Calculated properties

r²SCAN+rVV10 run on dimerized (100) face of Si₀.₅Ge₀.₅ (2×1 reconstruction, every dimer atom singly H-terminated), reaction Si-H* + PH3 → Si-PH2* + H2, in-plane cell area 1.22 nm² (remark: one random arrangement of the alloy) finished: H-H separation at the saddle point (bond formed in the reaction) = 1.23 Å, P–Si separation at the saddle point for the bond that forms = 2.35 Å, dTS(Si–H) of the bond cleaved in the reaction = 1.78 Å, dTS(P–H) of the bond cleaved in the reaction = 1.55 Å, lower bound on the imaginary frequency of the transition state = 1386 cm⁻¹